DFT results

| Compound | Symmetry | System | Functional | Remark | Result |
|---|---|---|---|---|---|
| Ti6AuGa5 | No. 71 | - | PBEsol | - | density of states within about 0.4 eV of the Fermi energy 0.839 states/eV per atom; shear modulus (VRH average) 64.65 GPa; isotropic Young's modulus in the Voigt–Reuss–Hill (VRH) scheme 167.3 GPa; Poisson's ratio νH in the Hill approximation 0.294; polycrystalline longitudinal sound velocity 5.424 km s⁻¹; speed of sound (shear waves, polycrystal) 2.929 km s⁻¹ |
| Ir8Ni | No. 139 | - | r2SCAN | - | lattice parameter along the a axis 8.106 Å; c 3.825 Å; calculated density 21.10 g/cm^3; average nearest-neighbour interatomic distance 2.698 Å; shortest nearest-neighbor distance 2.698 Å |
| ZrAgAl | P63/mmc | (11-20) surface, 6.8 Å film | r2SCAN | - | vacuum work function 4.44 eV |
| MgHg2ZnS4 | No. 156 | - | PET-MAD-S 1.6 (machine-learned potential) | - | shear modulus (VRH average) 17.90 GPa; isotropic Young's modulus in the Voigt–Reuss–Hill (VRH) scheme 48.78 GPa; elastic constant C11 80.46 GPa; elastic constant C12 47.87 GPa; elastic constant C13 42.44 GPa; elastic constant C33 106.9 GPa |
| SrCaAu2Zn2 | No. 164 | (11-20) face, 6.8-Å-thick slab | r2SCAN | - | average nearest-neighbour interatomic distance 2.758 Å; slab thickness between the outermost nuclei 4.730 Å; shortest nearest-neighbor distance 2.557 Å |
| La3Rh2In3 | No. 12 | (010) face, 4.8-Å-thick slab | PET-OMAD-S (machine-learned potential) | - | specific surface energy 1.01 J m⁻² |
| Pd6CuBi | No. 123 | Sb dopant on a Bi site (Sb(Bi)), 1 out of 4 | r2SCAN | - | substitutional energy -0.60 eV |
| Ti3GaC | No. 65 | neutral Ti antisite on the Ga site (Ti(Ga)), relative to the pure elements, supercell of 30 atoms | PBEsol | - | energy of formation 1.38 eV |
| Sn5Se4 | No. 14 | neutral Se vacancy (V(Se)) (site 1 of 2), 36-atom cell, Sn-rich growth conditions | PBEsol | - | energy of formation 0.72 eV |
| Mg3In2Sn3 | No. 2 | - | PBEsol | - | lattice parameter along the a axis 4.258 Å; lattice parameter b 4.592 Å; c 10.20 Å |
| Sc5SiTe4 | I4/m | (100) surface, 9.1 Å film | PBEsol | - | specific surface energy 0.90 J m⁻² |
| Zr3CN2 | P-6m2 | - | PET-OMat-S (machine-learned potential) | - | E_form -1.42 eV per atom |
| FeCo2Ni5 | No. 65 | - | LDA | doubtful: it includes the strain energy of another functional's geometry | enthalpy of mixing ΔH_mix from the Cmmm end members Co3Ni5 and Fe3Ni5 5.122 meV atom⁻¹ |
| LuCd | - | film, in (110) orientation,, t ≈ 13 Å, outermost Cd atoms replaced with Hg | HISS+SOC | - | density of states within about 0.2 eV of the Fermi energy 0.421 states/eV per atom |
| YSc5Ga2N8 | Cm | neutral N vacancy (site 8 of 8), 48-atom cell, from the pure elements | MACE-MPA-0 (machine-learned potential) | - | energy of formation 3.10 eV |
| Ag3Cu | R-3m | (11-20) surface, 12.7 Å film | EAM (force field) | - | specific surface energy 1.02 J m⁻² |
| HfSeTe | - | neutral Se vacancy (V(Se)) (site 2 of 3) in a sheet, 27 atoms per supercell | HSE06 | doubtful | VBM depth below vacuum 4.54 eV |
| Gd2SCl4 | No. 15 | neutral Cl antisite on the S site (Cl(S)), 28 atoms per supercell | PBEsol | - | mean outward displacement of first-shell atoms from the defect site 0.092 Å; largest host-atom relaxation distance 0.111 Å |
| sodium germanate | No. 8 | neutral Na vacancy (V(Na)), 36 atoms per supercell | r2SCAN | - | mean outward displacement of first-shell atoms from the defect site 0.148 Å; largest host-atom relaxation distance 0.222 Å |
| V2CoNi2Si4 | P3m1 | neutral Ni vacancy (next to 7 Si and 1 V), 36-atom cell, from the pure elements | PBEsol | - | energy of formation 3.08 eV |
| RuCo2Ni2Al5 | P4mm | (110) surface, 8.2 Å film | PBEsol | - | calculated band gap 0.00 eV |
| V5Ru6Si | Cmmm | neutral V vacancy (next to 8 Ru and 6 V), 36-atom cell, from the pure elements | r2SCAN | - | energy of formation 1.29 eV |
| Ca2MnTaO6 | No. 11 | - | SevenNet-0 (machine-learned potential) | - | volume 12.2 Å^3/atom |
| Ni2CuAl | No. 47 | (110) face, 8.2-Å-thick slab | WC | - | calculated band gap 0.00 eV |
| MgSnP | No. 129 | (100) face, 4.4-Å-thick slab | PBEsol | - | specific surface energy 0.56 J m⁻² |
| Ni5SiSeS | No. 63 | - | r²SCAN+D3(BJ) | - | average distance from S to its 4 nearest neighbors 2.183 Å |
| Al5PSb2As2 | No. 1 | S dopant on a Sb site (S(Sb)) (site 1 of 2), 1 out of 6 | r2SCAN | - | lattice parameter along the a axis 4.078 Å; lattice parameter b 5.806 Å; c 10.80 Å; mean dopant–neighbour distance over the 4 closest atoms 2.469 Å; relative change in volume per atom -2.648 % |
| AlAsSiS | No. 156 | - | HSEsol | - | calculated band gap 1.83 eV |
| CdHgTe2 | P3m1 | Al substituting for Cd (site 3 of 3), 1 in 9 | r²SCAN+D3(BJ)+SOC | doubtful: it includes the strain energy of another functional's geometry | substitutional energy 0.60 eV |
| CuTeSeCl | No. 14 | atomically thin sheet, 1 layer thick | HSE06+D3 | - | cleavage energy 0.28 J m⁻² |
| V3Ru3Ga2 | No. 160 | (11-20) face, 4.2-Å-thick slab | PET-OMAD-S (machine-learned potential) | - | specific surface energy 2.21 J m⁻² |
| KCuTe | No. 187 | - | HSE06 | - | calculated band gap 1.49 eV |